DFT results

## tetragonal Ti4 W1 (I4/m, No. 87)
PBEsol results
bulk modulus K: 131 GPa

## PbCdSe2 (R3m)
rVV10 results
bulk modulus K: 36 GPa

## rhombohedral Cd3 Mg2 S3 Te2 (R3m, No. 160)
PET-OMat-S+D3(BJ) (machine-learned potential) results
bulk modulus K: 48 GPa

## tetragonal Co2 Ge1 La1 Si1 (I4mm, No. 107)
PBEsol results
bulk modulus K: 128 GPa